First-principles data

ordered W₀.₅Mo₁.₅Nb (space group Amm2); HSE06; formation energy -0.09 eV per atom
Ir₂Ru (space group P3̄m1); RPA@r2SCAN (remark: doubtful: it includes the strain energy of another functional's geometry); formation energy 0.00 eV per atom